Computed values

r2SCAN+rVV10 gives C12H8N2O5 in #15 a number of electrons in occupied 2p states per C atom of 2.8, an occupied C 2p band center relative to the valence band maximum of -4.89 eV, a number of electrons in occupied 1s states per H atom of 0.7, an occupied H 1s band center relative to the valence band maximum of -5.92 eV, a number of electrons in occupied 2p states per O atom of 4.3 and an occupied O 2p band center relative to the valence band maximum of -3.80 eV.
r2SCAN+rVV10 predicts that AuCs3K2Sb2 in #166 has a number of electrons in occupied 5p states per Cs atom of 6.0, an occupied Cs 5p band center relative to the valence band maximum of -9.91 eV, a number of electrons in occupied 3p states per K atom of 6.0, an occupied K 3p band center relative to the valence band maximum of -14.94 eV, a number of electrons in occupied 5d states per Au atom of 9.8 and an occupied Au 5d band center relative to the valence band maximum of -3.72 eV.
r2SCAN+U gives O14P4PbV2 in #2 a number of electrons in occupied 6s states per Pb atom of 1.9, an occupied Pb 6s band center relative to the valence band maximum of -6.91 eV, a number of electrons in occupied 6p states per Pb atom of 0.7, an occupied Pb 6p band center relative to the valence band maximum of -5.27 eV, a number of electrons in occupied 3d states per V atom of 3.0 and an occupied V 3d band center relative to the valence band maximum of -2.39 eV.
r2SCAN+rVV10 gives NaSCN·2H2O in #15 a number of electrons in occupied 2p states per C atom of 2.1, an occupied C 2p band center relative to the valence band maximum of -3.78 eV, a number of electrons in occupied 2p states per O atom of 5.0, an occupied O 2p band center relative to the valence band maximum of -4.45 eV, a number of electrons in occupied 2p states per N atom of 3.7 and an occupied N 2p band center relative to the valence band maximum of -3.04 eV.
r²SCAN predicts that K2Ru(NO)(NO2)2Cl3 in P21/m has a number of electrons in occupied 3p states per Cl atom of 5.5, an occupied Cl 3p band center relative to the valence band maximum of -1.53 eV, a number of electrons in occupied 2p states per O atom of 4.3 and an occupied O 2p band center relative to the valence band maximum of -4.02 eV.
r2SCAN+rVV10 predicts that Bi2Pb5S6Se2 in #164 has a number of electrons in occupied 4p states per Se atom of 4.5, an occupied Se 4p band center relative to the valence band maximum of -2.52 eV, a number of electrons in occupied 3p states per S atom of 4.7 and an occupied S 3p band center relative to the valence band maximum of -2.71 eV.
r²SCAN gives C3In3Nb4V2 in #15 a number of electrons in occupied 4d states per Nb atom of 4.1, an E_F-referenced center of mass of the occupied Nb 4d partial DOS of -3.19 eV, a number of electrons in occupied 3d states per V atom of 3.8, an E_F-referenced center of mass of the occupied V 3d partial DOS of -2.34 eV, a number of electrons in occupied 5s states per In atom of 1.1 and an E_F-referenced center of mass of the occupied In 5s partial DOS of -6.08 eV.
r2SCAN+rVV10 predicts that C20H16Br2 in #2 has a number of electrons in occupied 2p states per C atom of 3.1, a number of electrons in occupied 1s states per H atom of 0.7, an occupied H 1s band center relative to the valence band maximum of -5.72 eV, a number of electrons in occupied 4p states per Br atom of 5.2 and an occupied Br 4p band center relative to the valence band maximum of -1.87 eV.
r²SCAN predicts that CLaZn in #12 has a number of electrons in occupied 2p states per C atom of 3.0 and an E_F-referenced center of mass of the occupied C 2p partial DOS of -4.31 eV.
r²SCAN predicts that AlAuNi2 in #123 has a number of electrons in occupied 3d states per Ni atom of 9.0, an E_F-referenced center of mass of the occupied Ni 3d partial DOS of -1.73 eV, a number of electrons in occupied 5d states per Au atom of 9.7, an E_F-referenced center of mass of the occupied Au 5d partial DOS of -4.76 eV, a number of electrons in occupied 3p states per Al atom of 2.5 and an E_F-referenced center of mass of the occupied Al 3p partial DOS of -4.41 eV.
r2SCAN+U+rVV10 gives CoU2F10·8H2O in #14 a number of electrons in occupied 3d states per Co atom of 7.2, an occupied Co 3d band center relative to the valence band maximum of -3.10 eV, a number of electrons in occupied 6d states per U atom of 1.1, an occupied U 6d band center relative to the valence band maximum of -6.21 eV, a number of electrons in occupied 5f states per U atom of 2.6 and an occupied U 5f band center relative to the valence band maximum of -1.06 eV.
r²SCAN gives Rh2CuZn8 in Immm a number of electrons in occupied 4d states per Rh atom of 8.9, an E_F-referenced center of mass of the occupied Rh 4d partial DOS of -2.45 eV, a number of electrons in occupied 3d states per Cu atom of 9.8, an E_F-referenced center of mass of the occupied Cu 3d partial DOS of -3.52 eV, a number of electrons in occupied 3d states per Zn atom of 10 and an E_F-referenced center of mass of the occupied Zn 3d partial DOS of -7.59 eV.